{"compound": "monoclinic AuCuBa4", "space_group": "P2/m, monoclinic", "method": "r2SCAN", "electronic DOS in a window of about ±0.4 eV centered on the Fermi energy [states/eV per atom]": 0.911, "largest normal-mode wavenumber at the simulation cell's Brillouin-zone center [cm^-1]": 96.64, "mixing enthalpy with respect to I4/mmm Ba2Cu and I4/mmm Ba2Au [meV per atom]": 0.662}